LDA predicts that the (100) surface of tetragonal Sc$_{2}$Ni$_{2}$Sn (space group P4/mbm, tetragonal) (7.0 Å slab) has an avg. NN distance r$_{NN}$ of 2.515 Å, a slab thickness between the outermost nuclei of 5.562 Å and a shortest interatomic distance d$_{min}$ of 2.439 Å.